PBEsol on r2SCAN geometries gives Zr_Nb in a-Ni60Nb40 (mean over sites) (remark: not checked against measurements; a learned potential made the glass; only 2 sites gave a value) a substitution energy (against bulk Zr and bulk Nb) of -0.43 eV.
rev-vdW-DF2 predicts that the band of the C-H stretch of CH bonded to two C and Ru (the higher in wavenumber of 2 such; 3 modes per cell) at the reacting site after the step aniline → NHPh* + H* (aniline dissociates at a bond to H) on uncovered (0001) face of ruthenium (1.0 nm² cell) (remark: not checked against measurements; the product may have lower forms) has an infrared intensity (per cell, field normal to the surface) of 0.6 km/mol.
r2SCAN with HSE06 band edges gives an interstitial silver atom in zircon-type ZrSiO4 (with the pure elements as reservoirs) (remark: a lower state may be missing; not checked against measurements) a formation energy with Fermi level in mid gap of 4.90 eV and a most stable charge with Fermi level in mid gap of 1 e.
HSE06 on r2SCAN geometries predicts that a Zn atom (bonded to 4 O; to 5 O without the defect; 3.75 Å from the defect) at an O vacancy holding one H (charge -1; as H on metal; the missing O was bonded to 2 In and 2 Zn; nearest metals Zn at 1.9 Å, In at 2.1 Å, In at 2.3 Å, Zn at 2.7 Å and Zn at 3.2 Å) in amorphous InZnO_x (In/Zn = 1/2) (remark: such values missed their lab check; a learned potential made the glass; it may ionize in a larger cell; metals trap two of the electrons, and in HSE06 such forms are almost never as stable as charge +1) has a quadrupole coupling C_Q of ⁶⁷Zn of 23.2 MHz.